Q: What does r2SCAN meta-GGA give for crystalline Zr3Lu on amorphous ZrO2 with 4.5 O/nm² between them (remark: a learned potential made the glass)?
A: The work function of the parted electrode is 3.400 eV and the unrelaxed work of separation is 3.787 J/m².

Task: estimate the r2SCAN+rVV10 result for I-42d MgGeP2(100) on I-42d MgGeAs2(100), fit 3 (remark: not checked against measurements).
Answer: valence offset (film less substrate) -0.40 eV and conduction offset (film less substrate) 0.07 eV

Task: estimate the r2SCAN+rVV10 result for the orthorhombic CsS(011)/monoclinic Li3TaO4(20-1) interface.
Answer: work of separation 0.35 J/m², shortest distance across 2.51 Å and interface dipole -1.50 eV

Q: What does r2SCAN+rVV10 with HSE06 band edges give for cubic CdSe(100) deposited on tetragonal AlInAs2(001) [zincblende (100)], coincidence cell 4 (remark: not checked against measurements)?
A: The valence offset (film less substrate) is -0.51 eV and the conduction offset (film less substrate) is -0.51 eV.

Q: What does r2SCAN+rVV10 give for the cubic CaF2(110)/cubic Gd2O3(110) interface?
A: The work of separation is 2.02 J/m², the shortest distance across is 2.22 Å and the interface dipole is 0.06 eV.

Q: What does r2SCAN+rVV10 give for the cubic CoGa(110)/cubic PbPo(110) interface?
A: The shortest distance across is 2.67 Å and the interface dipole is 0.82 eV.

Q: What does r2SCAN+rVV10 give for Fm-3m Co2MnSi(110) on F-43m GaN(110)?
A: The shortest distance across is 1.99 Å and the interface dipole is 0.05 eV.

Task: estimate the r2SCAN+rVV10 with HSE06 band edges result for Pm-3m Sc3InN(110) on P21/m HfS3(001) (remark: this method failed a lab check: a barrier's change between two metals on one substrate).
Answer: electron barrier 0.03 eV and hole barrier 1.91 eV

Q: What does r2SCAN+rVV10 give for P4/mmm FePt(001) on Pnma SrRuO3(010)?
A: The work of separation is 4.63 J/m², the shortest distance across is 1.88 Å and the contact potential is -0.31 eV.

Q: What does r2SCAN with HSE06 band edges give for crystalline Nb3Ni/HfO2, interfacial oxygen 4.5 nm⁻² (remark: a learned potential made the glass; doubtful)?
A: The hole barrier is 4.059 eV.

Q: What does r2SCAN+rVV10 give for tetragonal HgCdTe2(112) [zincblende (110)] deposited on tetragonal AgInTe2(110), coincidence cell 3 (remark: not checked against measurements)?
A: The valence offset (film less substrate) is -0.09 eV and the conduction offset (film less substrate) is -0.43 eV.

Q: What does r2SCAN meta-GGA give for the NbGe2/InGaAs2(110) interface?
A: The interface energy is 0.96 J/m².

Q: What does r2SCAN+rVV10 with HSE06 band edges give for rhombohedral RbLaO2(10-14) deposited on tetragonal AlGaAs2(112) [zincblende (110)]?
A: The valence offset (film less substrate) is -2.51 eV and the conduction offset (film less substrate) is 0.49 eV.

Task: estimate the HSE06 with r2SCAN's spin-orbit shift result for BiOBr/Sb2Te2Se bilayer.
Answer: calculated lower sheet's gap 0.762 eV and calculated upper sheet's gap 3.083 eV

Q: What does r2SCAN+rVV10 give for I4/mmm VNi3(112) on R-3m Sb(0001)?
A: The work of separation is 1.90 J/m², the shortest distance across is 2.51 Å and the contact potential is 0.88 eV.

Q: What does r2SCAN+rVV10 with HSE06 band edges give for tetragonal ZrO2(001) deposited on tetragonal LaCuOS(001)?
A: The valence offset (film less substrate) is -4.36 eV and the conduction offset (film less substrate) is -1.53 eV.